DFT results

## NaZrTcH6 (P4/nmm)
at 0 K, the Pockels tensor results
maximum clamped Pockels coefficient r^S: 0.00 pm/V
clamped (n³r/ε)_max with ε along the field: 0.00 pm/V
maximum n³r (clamped): 0.00 pm/V

## Na7TaAs4 (Pmn21)
at 0 K, r2SCAN+rVV10 results
maximum clamped Pockels coefficient r^S: 4.37 pm/V
clamped (n³r)_max: 73.5 pm/V
max. n³r^S/ε (ε parallel to the field): 5.57 pm/V

## thallium(I) chlorate (TlClO$_{3}$) (R3m)
at 0 K, r2SCAN results
maximum clamped Pockels coefficient r^S: 10.29 pm/V
clamped (n³r)_max: 59.9 pm/V
max. n³r^S/ε (ε parallel to the field): 3.70 pm/V

## MoPbCa$_{2}$O$_{6}$ (R3)
at 0 K, r2SCAN results
maximum clamped Pockels coefficient r^S: 13.75 pm/V
clamped (n³r)_max: 160.1 pm/V
max. n³r^S/ε (ε parallel to the field): 7.19 pm/V

## CdLi$_{2}$GeSe$_{4}$ (Pmn2$_{1}$)
at 0 K, r2SCAN results
maximum clamped Pockels coefficient r^S: 3.08 pm/V
maximum n³r (clamped): 38.4 pm/V
clamped (n³r/ε)_max with ε along the field: 4.60 pm/V

## lanthanum calcium borate (CaLa$_{2}$B$_{10}$O$_{19}$) (C2)
at 0 K, r2SCAN results
maximum clamped Pockels coefficient r^S: 1.60 pm/V
max. n³r^S/ε (ε parallel to the field): 0.96 pm/V
clamped (n³r)_max: 8.0 pm/V

## wadeite-type K2TiSi3O9
at 0 K, the Pockels tensor results
maximum clamped Pockels coefficient r^S: 0.00 pm/V
max. n³r^S/ε (ε parallel to the field): 0.00 pm/V
clamped (n³r)_max: 0.0 pm/V

## TiHgK2O4 (Amm2, #38)
at 0 K, r2SCAN+rVV10 results
maximum clamped Pockels coefficient r^S: 23.11 pm/V
maximum n³r (clamped): 176.9 pm/V
clamped (n³r/ε)_max with ε along the field: 15.03 pm/V